Simulation summary

| Formula | Space group | Theory | Film extinction coefficient at 365 nm | Re(ñ) of the film at 365 nm |
|---|---|---|---|---|
| cubic praseodymium rhenium oxide (Pr4Re6O19) | I23 | r²SCAN, with independent particles | 0.25 | 2.78 |